1. Al-substituted Si3Ge (P-4m2, 2.08% of Si atoms replaced, dopant density 7.5×10²⁰ cm⁻³), ordered alloy, periodic array of neutral dopants, site beside 2 Si and 2 Ge, at the undoped r2SCAN lattice, site symmetry mm2, no spin-orbit coupling: LAK on r2SCAN geometries (remark: the same calculation in HSE06 missed its lab check; another form is close in energy, and other methods may prefer it) computed energy gap change of the dopant-free host with an equal number of holes in a homogeneous neutralizing background 0.015 eV, hole effective mass from the plasma frequency (undoped host in jellium, same p) 0.360 m_e, unscreened plasma energy Ep of the host crystal with the same hole density compensated by jellium instead of dopant ions 1.70 eV
2. SiGe (F-43m) with P replacing 0.926% of the Ge atoms (2.2×10²⁰ cm⁻³), ordered alloy, periodic array of neutral dopants, at the undoped r2SCAN lattice, no spin-orbit coupling: LAK on r2SCAN geometries (remark: the same calculation in HSE06 missed its lab check) computed electron-induced band gap change in the pristine host (jellium model, equal carrier density) -0.001 eV, optical mass of the pristine host at the same free-electron density with compensating jellium 0.319 m_e, unscreened ωp of the jellium-compensated pristine host at equal electron concentration 0.968 eV
3. heavily doped Si (Fd-3m) with B substituting for 0.463% of the host atoms (2.3×10²⁰ cm⁻³), periodic array of neutral dopants, at the undoped r2SCAN lattice, no spin-orbit coupling: TASK on r2SCAN geometries (remark: the same calculation in HSE06 missed its lab check) computed energy gap change of the dopant-free host with an equal number of holes in a homogeneous neutralizing background 0.005 eV, hole effective mass from the plasma frequency (undoped host in jellium, same p) 0.305 m_e, unscreened plasma energy Ep of the host crystal with the same hole density compensated by jellium instead of dopant ions 1.02 eV
4. InAs (F-43m) with Se replacing 3.7% of the As atoms (6.6×10²⁰ cm⁻³), periodic array of neutral dopants, at the undoped r2SCAN+rVV10 lattice, no spin-orbit coupling: LAK on r2SCAN geometries (remark: the same calculation in HSE06 missed its lab check) computed electron-induced band gap change in the pristine host (jellium model, equal carrier density) -0.008 eV
5. ZnO (hexagonal, P63mc) with 2.78% I occupancy on the O site (1.2×10²¹ cm⁻³), periodic array of neutral dopants, at the undoped r2SCAN lattice, no spin-orbit coupling: HSE06 on r2SCAN geometries (remark: this method missed its lab check) computed electron-induced band gap change in the pristine host (jellium model, equal carrier density) -0.136 eV, blue shift of the absorption edge of the undoped host at the same electron concentration in jellium 1.223 eV, optical mass of the pristine host at the same free-electron density with compensating jellium 0.437 m_e, unscreened ωp of the jellium-compensated pristine host at equal electron concentration 1.93 eV
6. F-43m phase of InAs with S-for-As substitution at 6.25% of the As positions (doping level 1.1×10²¹ cm⁻³), periodic array of neutral dopants, at the undoped r2SCAN+rVV10 lattice, no spin-orbit coupling: TASK on r2SCAN geometries (remark: the same calculation in HSE06 missed its lab check) computed electron-induced band gap change in the pristine host (jellium model, equal carrier density) -0.037 eV
7. InP (F-43m) with S replacing 3.7% of the P atoms (7.3×10²⁰ cm⁻³), periodic array of neutral dopants, at the undoped r2SCAN+rVV10 lattice, no spin-orbit coupling: DFT-r2SCAN (remark: the same calculation in HSE06 missed its lab check) computed electron-induced band gap change in the pristine host (jellium model, equal carrier density) -0.011 eV
8. F-43m phase of SiGe with B-for-Si substitution at 6.25% of the Si positions (doping level 1.5×10²¹ cm⁻³), ordered alloy, periodic array of neutral dopants, at the undoped r2SCAN lattice, no spin-orbit coupling: HSE06 on r2SCAN geometries (remark: this method missed its lab check) computed energy gap change of the dopant-free host with an equal number of holes in a homogeneous neutralizing background 0.002 eV, hole effective mass from the plasma frequency (undoped host in jellium, same p) 0.348 m_e, unscreened plasma energy Ep of the host crystal with the same hole density compensated by jellium instead of dopant ions 2.41 eV
9. ZnO (hexagonal, P63mc) with 6.25% Y occupancy on the Zn site (2.6×10²¹ cm⁻³), periodic array of neutral dopants, at the undoped r2SCAN lattice, no spin-orbit coupling: TASK on r2SCAN geometries (remark: the same calculation in HSE06 missed its lab check) computed electron-induced band gap change in the pristine host (jellium model, equal carrier density) -0.145 eV, blue shift of the absorption edge of the undoped host at the same electron concentration in jellium 1.833 eV, optical mass of the pristine host at the same free-electron density with compensating jellium 0.556 m_e, unscreened ωp of the jellium-compensated pristine host at equal electron concentration 2.56 eV
10. GaAs (F-43m) with Mg replacing 3.12% of the Ga atoms (6.9×10²⁰ cm⁻³), periodic array of neutral dopants, at the undoped r2SCAN lattice, no spin-orbit coupling: LAK on r2SCAN geometries (remark: the same calculation in HSE06 missed its lab check) computed energy gap change of the dopant-free host with an equal number of holes in a homogeneous neutralizing background 0.000 eV, optical gap widening in a charged cell of the undoped host with as many holes and a uniform negative background 0.414 eV, hole effective mass from the plasma frequency (undoped host in jellium, same p) 0.427 m_e, unscreened plasma energy Ep of the host crystal with the same hole density compensated by jellium instead of dopant ions 1.49 eV
11. In2O3:Zr (Ia-3, 6.25% of In sites, [Zr] = 1.9×10²¹ cm⁻³), periodic array of neutral dopants, site beside 6 O, at the undoped r2SCAN lattice, site symmetry 2, no spin-orbit coupling: TASK on r2SCAN geometries (remark: the same calculation in HSE06 missed its lab check; another form is close in energy, and other methods may prefer it) computed electron-induced band gap change in the pristine host (jellium model, equal carrier density) -0.098 eV, blue shift of the absorption edge of the undoped host at the same electron concentration in jellium 1.543 eV, optical mass of the pristine host at the same free-electron density with compensating jellium 0.458 m_e, unscreened ωp of the jellium-compensated pristine host at equal electron concentration 2.40 eV
12. heavily doped Ge (Fd-3m) with Al substituting for 1.85% of the host atoms (8.1×10²⁰ cm⁻³), periodic array of neutral dopants, at the undoped r2SCAN lattice, no spin-orbit coupling, conduction band edge taken at L: TASK on r2SCAN geometries (remark: the same calculation in HSE06 missed its lab check; the band edge that is followed isn't the host's outermost in this method) computed energy gap change of the dopant-free host with an equal number of holes in a homogeneous neutralizing background 0.010 eV